DFT results

## PtSe2Br6 [P-1, No. 2]
rev-vdW-DF2 results
net magnetic moment μ: 0.0 μB/atom

## HfFe5 [F-43m]
PBE results
net magnetic moment μ: 1.8 μB/atom

## Sn5S2I6 [C2/m, No. 12]
HSEsol results
net magnetic moment μ: 0.0 μB/atom

## In2Se2S [R-3m, No. 166]
r2SCAN+rVV10 results
net magnetic moment μ: 0.0 μB/atom

## Ca3Ir2 [P4_132, No. 213]
r²SCAN results
net magnetic moment μ: 0.2 μB/atom

## Mg5Ag [P6_322, No. 182]
r²SCAN results
net magnetic moment μ: 0.0 μB/atom

## TlLuS2 [R3m, No. 160]
r2SCAN+rVV10 results
net magnetic moment μ: 0.0 μB/atom

## NiPCl7 [P6_3, No. 173]
r²SCAN results
net magnetic moment μ: 0.2 μB/atom

## Cu3MnSe2S2 [Cmm2, No. 35]
r²SCAN results
net magnetic moment μ: 0.0 μB/atom

## Y7Fe16Co6 [Fm-3m, No. 225]
r²SCAN results
net magnetic moment μ: 1.6 μB/atom

## Mn2RhIr [P4/mmm, No. 123]
PBE results
net magnetic moment μ: 0.0 μB/atom

## TlCuTiTe3 [P21/m]
r²SCAN results
net magnetic moment μ: 0.0 μB/atom

## W10Si20N40Se3 [C2, No. 5]
r2SCAN+rVV10 results
net magnetic moment μ: 0.0 μB/atom

## AgLaPdO4 [C2/c]
PBE results
net magnetic moment μ: 0.0 μB/atom

## arsenolite (arsenic(III) oxide) [Fd-3m, No. 227]
r2SCAN+rVV10 results
net magnetic moment μ: 0.0 μB/atom

## caesium tetraiodoferrate(III) [Pnma, No. 62]
r2SCAN+U+rVV10 results
net magnetic moment μ: 0.0 μB/atom